Simulation summary

Formula	Space group	System	Functional	Remark	Result
BO2N	-	sheet, +0.5% uniaxial strain in its plane, at right angles to a shortest lattice vector	PBE0@PBE	doubtful	IP 9.07 eV
AuLi$_2$AsTe$_4$	P$\bar{4}$2m	-1.6% biaxial strain parallel to (110)	PBE+D4	-	volume 29.1 Å3/atom
Ge$_3$C	R3m	-	GGA-PBEsol	-	electronic DOS in a window of about ±0.2 eV centered on the Fermi energy 0.156 states/eV per atom; mean Fermi speed 4.422 10⁵ m/s
AcN	P63mc	-	r2SCAN meta-GGA	-	calculated bandgap energy 0.32 eV
CuZnO$_2$	P3m1	-	SevenNet-l3i5 (machine-learned potential)	without LO-TO splitting	highest-frequency Γ mode without LO–TO splitting 413 1/cm
NbWS$_4$	-	2D sheet	GGA-PBE	-	E$_{vac}$ − E$_F$ 5.89 eV
Ag$_2$Ni$_3$Sn$_2$	C2/m	-3.6% biaxial strain parallel to (001)	GGA-PBEsol	-	length of lattice vector a 11.30 Å; lattice constant b 3.847 Å; c lattice constant 5.612 Å; calculated density 9.182 g/cm³; average nearest-neighbor distance ⟨d$_{NN}$⟩ 2.525 Å; distance from nickel to the closest atom in its first coordination shell 2.492 Å
AlB2-type YB2	P6/mmm	+1.5% uniaxial strain along [1-100]	optB88-vdW	-	electronic DOS in a window of about ±0.2 eV centered on the Fermi energy 0.308 states/eV per atom; mean Fermi speed 6.091 10⁵ m/s